DFT results

Within transition-state theory on r2SCAN+rVV10, Zn/Mo(110), single adatom at a close-packed step (remark: this method missed its lab check on barriers; the slab's magnetism may be an artefact) is found to have a ledge-diffusion hop rate per path along the step bottom at 25 °C of 1.4e+06 s⁻¹, a ledge-diffusion hop rate per path along the step bottom at 100 °C of 2.5e+07 s⁻¹, a ledge-diffusion hop rate per path along the step bottom at 250 °C of 6.9e+08 s⁻¹ and a ledge-diffusion hop rate per path along the step bottom at 400 °C of 4.3e+09 s⁻¹.